Calculated properties

Mn2Ir2Al [I4/mmm, No. 139]
functional: r2SCAN
largest atomic magnetic moment: 3.82 Bohr magnetons
μ0M: 0.00 T
absolute DOS spin polarization at EF: 0.0 %
energy change from FM to the most stable non-FM ordering: -346.3 meV per magnetic atom

B20 CoGe [P213]
functional: r2SCAN
remark: the magnetic order is undecided
largest atomic magnetic moment: 0.50 Bohr magnetons
μ0M: 0.00 T
absolute DOS spin polarization at EF: 0.0 %
energy change from FM to the most stable non-FM ordering: -3 meV per magnetic atom

Li2MnCrS4 [Pc, No. 7]
functional: PBE
largest atomic magnetic moment: 3.79 Bohr magnetons
μ0M: 0.00 T
energy change from FM to the most stable non-FM ordering: -39 meV per magnetic atom

GdMg9 [R-3m]
functional: PBE
largest atomic magnetic moment: 7.17 Bohr magnetons
μ0M: 0.00 T
absolute DOS spin polarization at EF: 0.0 %
energy change from FM to the most stable non-FM ordering: -9 meV per magnetic atom

CePd6Bi [Fm-3m]
functional: PBE
largest atomic magnetic moment: 0.42 Bohr magnetons
μ0M: 0.03 T
absolute DOS spin polarization at EF: 62 %
energy change from FM to the most stable non-FM ordering: 4 meV per magnetic atom

Sr2MnReO6 [P21/c, No. 14]
functional: r2SCAN
largest atomic magnetic moment: 4.01 Bohr magnetons
μ0M: 0.37 T
absolute DOS spin polarization at EF: 72 %
energy change from FM to the most stable non-FM ordering: 15 meV per magnetic atom
lab value: saturation moment per atom = 0.28 μB (double perovskite, 4.2 K, at 5 T)

CdNiF5 [P-1]
functional: r2SCAN+U
largest atomic magnetic moment: 0.93 Bohr magnetons
μ0M: 0.00 T
energy change from FM to the most stable non-FM ordering: -22 meV per magnetic atom

Cr2BPS6 [P21/m]
functional: PBE
largest atomic magnetic moment: 2.48 Bohr magnetons
μ0M: 0.00 T
energy change from FM to the most stable non-FM ordering: -148 meV per magnetic atom

Rb2MnGeCl6 [Fm-3m, No. 225]
functional: r2SCAN+U
largest atomic magnetic moment: 4.46 Bohr magnetons
μ0M: 0.00 T
energy change from FM to the most stable non-FM ordering: -7 meV per magnetic atom

EuB2O3F2 [P63cm, No. 185]
functional: r2SCAN
remark: the magnetic order is undecided
largest atomic magnetic moment: 6.81 Bohr magnetons
μ0M: 1.03 T
energy change from FM to the most stable non-FM ordering: 0.0 meV per magnetic atom

Ba2NiWO6 [P-3m1, No. 164]
functional: r2SCAN+U
largest atomic magnetic moment: 1.61 Bohr magnetons
μ0M: 0.00 T
energy change from FM to the most stable non-FM ordering: -1 meV per magnetic atom
lab value: Ba2NiWO6 (perovskite, Fm-3m): ordered moment = 2.3 μB (for Ni, neutron diffraction)

Ra3FeIrO7 [I4mm, No. 107]
functional: r2SCAN+U
largest atomic magnetic moment: 3.81 Bohr magnetons
μ0M: 0.00 T
absolute DOS spin polarization at EF: 0.0 %
energy change from FM to the most stable non-FM ordering: -59.4 meV per magnetic atom

Eu2Rh5B4 [Fmmm, No. 69]
functional: r2SCAN
largest atomic magnetic moment: 6.69 Bohr magnetons
μ0M: 1.01 T
absolute DOS spin polarization at EF: 72 %
energy change from FM to the most stable non-FM ordering: 13 meV per magnetic atom

FeCo2B [Pmc21, No. 26]
functional: PBE
largest atomic magnetic moment: 2.08 Bohr magnetons
μ0M: 1.35 T
absolute DOS spin polarization at EF: 55 %
energy change from FM to the most stable non-FM ordering: 87 meV per magnetic atom

Gd4C2H2Se [P63/mmc, No. 194]
functional: r2SCAN
remark: the magnetic order is undecided
largest atomic magnetic moment: 6.95 Bohr magnetons
μ0M: 0.00 T
energy change from FM to the most stable non-FM ordering: 0.0 meV per magnetic atom

V3Co3Ni2Pt4 [I-4m2, No. 119]
functional: r2SCAN
largest atomic magnetic moment: 1.94 Bohr magnetons
μ0M: 0.37 T
absolute DOS spin polarization at EF: 55 %
energy change from FM to the most stable non-FM ordering: 21.5 meV per magnetic atom